{"formula": "clean AlN(10-10) surface", "case": "reaction GaCl3(g) → GaCl2* + Cl* (dissociative adsorption; GaCl2 goes to the N atom and Cl to the Al atom) at two top atoms that face each other across a trough (bare Al and bare N), cell cross-section 1.23 nm² parallel to the surface", "xc": "RPBE//r2SCAN+rVV10", "remark": "not checked against measurements", "E_ads before reaction (negative = bound) [eV]": -2.44}
{"formula": "β-Si3N4(0001) with 6.0 NH2 and 6.0 NH per nm²", "case": "band of the symmetric N-H stretch of weakly hydrogen-bonded NH2 bonded to Hf and Si (one mode per cell) at the reacting site after the step N-H* + Hf(NMe2)4 → N-Hf(NMe2)3* + HNMe2, 1.5 nm² cell", "xc": "DFT-PBEsol", "remark": "the product may have lower forms", "d_avg of the bonds involved in the stretching mode [Å]": 1.028}
{"formula": "interstitial O in amorphous Ga-Zn oxide (Ga:Zn = 1:1)", "case": "at a site where it rests at charge 0 as a peroxide ion, with O bonded to Ga at 1.92 Å, Ga at 1.93 Å, and O bonded to Zn at 2.04 Å, Zn at 2.13 Å, Fermi level at the conduction band minimum, against ½O2", "xc": "DFT-r2SCAN", "remark": "a learned potential made the glass; not checked against measurements, and a related check on crystals missed; a single hole may be bound too weakly; one site in one model; may include the glass's own relaxation; a lower form of another sort isn't counted; the holes would rather be in the valence band", "E_form, charge state -1 [eV]": 0.05}
{"formula": "lithium fluoride", "sg": "Fm-3m, No. 225", "case": "under (001)[110] shear, all other stress components relaxed", "xc": "DFT-r2SCAN", "strain perpendicular to the slip plane at a shear strain of 21% [%]": 4.7, "strain perpendicular to the slip plane at a shear strain of 23.3% [%]": 6.4, "strain perpendicular to the slip plane at a shear strain of 24.5% [%]": 7.2, "strain perpendicular to the slip plane at a shear strain of 26.2% [%]": 8.6, "strain perpendicular to the slip plane at a shear strain of 28% [%]": 10.3}
{"formula": "the reaction HI* → H* + I* on Ni/Si-terminated NiSi(111) precovered with 6.0 I per nm²", "case": "1.16 nm² cell", "xc": "harmonic transition-state theory on r2SCAN+rVV10//rev-vdW-DF2", "remark": "the same calculation in rev-vdW-DF2 missed its lab check on clean surfaces' barriers; the surface itself rearranges; the layer rearranges into a higher form than its reference, and a lower one may exist", "log10 of the reverse rate constant in s⁻¹ at 300 °C, per site at unit coverages": 3.7}
{"formula": "amorphous In-Ga-Zn oxide (In:Ga:Zn = 3:2:1)", "case": "O atom (bonded to 2 In and 1 Ga; 2.88 Å from the defect) at interstitial H (charge -1; as H on metal; nearest metals Zn at 1.8 Å, In at 1.9 Å, Ga at 2.6 Å, Ga at 3.0 Å and In at 3.0 Å)", "xc": "HSE06 on r2SCAN geometries", "remark": "such values missed their lab check; a learned potential made the glass; usually not the lowest form at this charge", "¹⁷O QCC (C_Q) [MHz]": 5.14}
{"formula": "cuprous oxide", "sg": "Pn-3m, No. 224", "case": "H_i center, overall spin moment 1 μB when the defect charge is 0, 0 μB when it is -1, metastable arrangement when it is 0", "xc": "HISS", "remark": "this method missed its lab check", "(0/-1) defect level above the top of the valence band [eV]": 1.33, "(0/-1) defect level below the bottom of the conduction band [eV]": 1.53}
{"formula": "vapor-phase ligand metathesis of IrCl3 with SiH(CH3)3 giving IrHCl2 and SiCl(CH3)3", "xc": "ωB97M-V//ωB97X-D3(BJ)", "Eckart tunneling correction factor for the highest transition state at 100 °C": 1, "Eckart tunneling correction factor for the highest transition state at 200 °C": 1, "Eckart tunneling correction factor for the highest transition state at 300 °C": 1, "Eckart tunneling correction factor for the highest transition state at 400 °C": 1}
{"formula": "SiF2CH3 adsorbed on Co/Si-terminated CoSi2(110)", "xc": "r2SCAN+rVV10//rev-vdW-DF2", "remark": "the same calculation in rev-vdW-DF2 missed its lab check", "E_form using CH4, SiH4, HF and H2 gases as references [eV]": -3.42}
{"formula": "intact Al–O bond near the interface between Al2O3 and 4H-SiC(0001)", "case": "1.3 Å into the amorphous Al2O3 from interface 1, the Si face, (0001), of 4H-SiC against Al2O3, total charge 0, reaction: among the atoms of Al-O + HF, a step that breaks O-H and forms O-H", "xc": "DFT-HSE06", "remark": "one path at one site in one model; a more direct path may be much lower; not checked against measurements", "Ea (forward) [eV]": 1.09, "reverse reaction barrier [eV]": 0.70}
{"formula": "CO2* dissociation to CO* + O* on the Ti5Si3(0001) surface exposing both Si and Ti", "xc": "RPBE//rev-vdW-DF2", "remark": "the program warned about an electronic state; the saddle is mainly another motion than the bond's breaking", "forward barrier Ea,fwd, referenced to the adsorbed reactant [eV]": 0.79, "energy of the activated complex relative to the reactant in the gas phase [eV]": -0.67}
{"formula": "single C atom adsorbed on Nb(100)", "xc": "DFT-PBEsol", "remark": "not checked against measurements", "ΔE_ads from the free atom (negative = exothermic) [eV]": -10.066}
{"formula": "Al2O3 on GaN(0001)", "case": "O atom (bonded to 3 Al at 1.84 to 1.95 Å; 2.7 Å from the defect's centre; 3.2 Å into the amorphous Al2O3 from the interface at the Ga face (0001) of GaN) at an O vacancy (charge +2; 1.1 Å into the amorphous Al2O3 from the interface at the Ga face (0001) of GaN) in a stack", "xc": "HSE06 ΔSCF", "remark": "atoms' shifts narrowly missed their lab check; one small model of the interface; the glass has partly ordered; includes a wider rearrangement of the stack", "O 1s core-level shift relative to the same atom in the defect-free structure [eV]": 0.74}
{"formula": "rock-salt magnesium oxide", "case": "nearest-neighbor Ga_Mg–Na_Mg pair, charge -1, spin 1/2, about C2v symmetry, nucleus: Na with 6 O at 2.21 to 2.23 Å, part of the defect, 2.89 Å from the atom with the most spin", "xc": "PBEsol on HSE06 geometries", "remark": "this charge is never the stable one; the isotropic part lacks core polarization", "isotropic ²³Na HFCC [MHz]": 4.71, "anisotropic ²³Na hyperfine constant b (A∥ = a + 2b) [MHz]": 0.36}
{"formula": "aminated monoclinic HfO2(001), with 3.8 bridging NH2 and 3.8 bridging OH per nm², then modified (added HF: 0.9 per nm²)", "case": "recoil ejection of Hf(NH3) from the surface, simulated at 0 K in a 1.06 nm² cell, one trajectory: Hf(NH3) (5 Hf-O and 1 Hf-F bonds to the surface, Hf 2.72 Å below the highest atom) kicked as a whole along the outward normal with 19.27 eV, the departing fragment being the kicked atoms plus any ligands held on them, less any that have broken away", "xc": "r2SCAN molecular dynamics", "remark": "may be off, as the trajectory didn't conserve energy well", "restoring force on the departing fragment at 412.73 fs [eV/Å]": 0.12, "restoring force on the departing fragment at 442.15 fs [eV/Å]": -0.63}
{"formula": "AlTiN2", "sg": "I41/amd, No. 141", "case": "P diffusing interstitially, ground state P on a N site with the N kicked out, highest saddle point for 3D migration, P coordinated by 2 N, 1 Al and 1 Ti, host Al displaced from lattice sites", "xc": "DFT-r2SCAN", "smallest ħω of the three localized P modes in a rigid host lattice [meV]": 35, "second-lowest of the three local vibrational mode energies of P (host atoms fixed) [meV]": 40, "highest of the three localised-mode energies of phosphorus (frozen host) [meV]": 93}